Within r2SCAN, ordered PbTe₀.₅S₀.₅ (R3̄m, no. 166) is found to have a calculated lowest direct bandgap of 0.913 eV.

Within PBE, the tantalum tungsten carbide TaWC₂ (P4/mmm, no. 123) (on the lattice of TaNbC2) is found to have a ⟨d_NN⟩ of 2.238 Å and an average of the 6 shortest interatomic distances from the W site of 2.240 Å.

Within PBEsol, Sn2ScTaO6 (Fm-3m) is found to have a harmonic average of the effective mass of holes over crystal directions of 0.370 m_e.

MoGeSi (I4mm) (-3% biaxial strain in the (001) plane) was studied in PBEsol, where its volume equals 13.4 A^3/atom.

GeSiN₂O (Cm, no. 8) (+1.5% uniaxial strain along [100]) was studied in PBE, where its calculated lowest direct bandgap equals 3.423 eV.

GST-124 (I4̄m2, no. 119) was studied in PBEsol, where its volume equals 30.7 A^3/atom.

the lead zirconium niobium oxide Pb₂ZrNbO₆ (P4mm, no. 99) (at 7.5 GPa) was studied in LDA, where its density of states within about 0.2 eV of the Fermi energy equals 0.403 states/eV per atom.

Co10B4CTe (I422) was studied in MACE-MPA-0 (machine-learned potential) (remark: without LO-TO splitting), where its maximum zone-center phonon frequency (no LO-TO splitting) equals 555 cm-1.

hexagonal Gd2O3 (P-3m1) was studied in PBEsol, where its length of lattice vector a equals 3.705 Å, its lattice parameter c equals 5.834 Å, its ρ equals 8.678 g/cc, its ⟨d_NN⟩ equals 2.299 Å and its d_min(Gd–any atom) equals 2.229 Å. In experiments on Gd2O3 (Ia-3), the density is 7.47 g/cm³.

Within PBEsol, beta-germanium(II) telluride is found to have an enthalpy of formation of -0.10 eV atom⁻¹. Experiment gives GeTe (R3m) a formation enthalpy of -7.8 kcal/mol (298 K).

Within r2SCAN+rVV10, the tantalum vanadium oxide TaVO₅ (Cmmm, no. 65) (on the lattice of TaNbO5) is found to have a density of states within about 0.4 eV of the Fermi energy of 0.142 states/eV per atom.

Within AM05, FeSi-type ruthenium monosilicide (P2₁3, no. 198) is found to have a Poisson's ratio (Voigt–Reuss–Hill average) of 0.287, a polycrystalline longitudinal sound velocity of 6.892 km s⁻¹, a transverse elastic wave velocity in the polycrystal of 3.769 km s⁻¹ and a Debye temperature derived from elastic moduli of 534.0 K.

Within PBE, Cd6MgSeTe6 (Cm) is found to have a calculated lowest direct bandgap of 0.706 eV.

FeCoPd (P3m1) was studied in MACE-MPA-0 (machine-learned potential), where its volume equals 13.1 A^3/atom.

trinickel tellurate (R3, no. 146) (+1% biaxial strain in the (0001) plane) was studied in PBEsol, where its magnetic moment per atom equals 0.20 Bohr magnetons per atom.

Bi₄AsTe₄Cl (C2/m, no. 12) (-1% biaxial strain in the (100) plane) was studied in PBE+D3(BJ), where its length of lattice vector a equals 19.93 Å, its b-axis lattice constant equals 4.249 Å, its lattice parameter c equals 7.380 Å, its ρ equals 7.796 g/cc, its ⟨d_NN⟩ equals 3.025 Å and its minimum first-shell coordination distance d_min of As equals 3.013 Å.

titanium orthosilicate (Cmmm, no. 65) (-1% uniaxial strain along [001]) was studied in GW (G₀W₀@PBE), where its calculated lowest direct bandgap equals 2.712 eV.

the lithium tantalum osmium oxide Li₂TaOsO₆ (R3, no. 146) was studied in LDA, where its magnetic moment per atom equals 0.16 Bohr magnetons per atom.

Within PBE, Zr₂MnGeSi₃ (Cmcm, no. 63) is found to have a magnetic moment per atom of 0.30 Bohr magnetons per atom.

TaSiC₂ (P3m1, no. 156) was studied in SevenNet-l3i5 (machine-learned potential), where its enthalpy of formation equals -0.07 eV atom⁻¹.

the lithium iron fluoride LiFeF₄ (Cmmm, no. 65) was studied in PBE (remark: not the ground state; doubtful), where its calculated E_gap equals 0.65 eV.

Pt3PdSi2 (Amm2) (+2% biaxial strain in the (010) plane) was studied in r2SCAN, where its density of states within about 0.4 eV of the Fermi energy equals 0.183 states/eV per atom, its E_strain equals 4.407 meV/atom and its average in-plane normal stress (+ tensile, − compressive) equals 2.065 GPa.

Within TPSS, the Li-Ag-Al compound LiAg₂Al (P4/mmm, no. 123) (P4/mmm order with 33% unlike pairs) (remark: doubtful: it includes the strain energy of another functional's geometry) is found to have an energy difference ΔE with respect to the Fm3̄m ordered configuration of 69.95 meV/atom.

Within PBE, the platinum nickel palladium silicide Pt₄Ni₄Pd₃Si₅ (Pm, no. 6) (+1.5% shear strain between [010] and [001]) is found to have a calculated E_gap of 0.00 eV.

the potassium rubidium copper oxide KRbCu₂O₃ (R3̄m, no. 166) (on the lattice of KRbSn2O3) was studied in PBE, where its density of states within about 0.2 eV of the Fermi energy equals 0.521 states/eV per atom.

Within GLLB-SC, Ge₂N₂O (Imm2, no. 44) (+3% uniaxial strain along [010], other dimensions held) is found to have a harmonic average of the effective mass of holes over crystal directions of 1.487 m_e.

Within r2SCAN, the lithium manganese gallium oxide Li₂Mn₃GaO₈ (R3̄m, no. 166) is found to have a density of states within about 0.4 eV of the Fermi energy of 0.215 states/eV per atom, a spin polarisation of the electronic states near the Fermi level of -64.27 % and a largest on-site spin moment of 2.565 μ_B.

Within RPBE, the mercury magnesium sulfide HgMg₂S₃ (P6₃mc, no. 186) is found to have a calculated lowest direct bandgap of 1.390 eV.

Cs2PbZnBr6 (I4/m) was studied in PET-OMat-S+D3(BJ) (machine-learned potential), where its volume equals 34.8 A^3/atom.

HfSSe (P2/m) was studied in PBE+D3(BJ), where its ρ equals 6.956 g/cc, its ⟨d_NN⟩ equals 2.584 Å, its length of lattice vector a equals 5.965 Å, its b-axis lattice constant equals 3.660 Å, its lattice parameter c equals 6.333 Å and its conventional unit cell angle β equals 91.16 deg.

Within HSE03, ordered ZnS₀.₅Se₀.₂₅Te₀.₂₅ (P1, no. 1) (P1 order with 54% unlike pairs) is found to have a calculated E_gap of 1.71 eV.

the zirconium niobium fluoride ZrNbF₆ (Fm3̄m, no. 225) was studied in PBEsol (remark: doubtful), where its density of states within about 0.4 eV of the Fermi energy equals 0.793 states/eV per atom.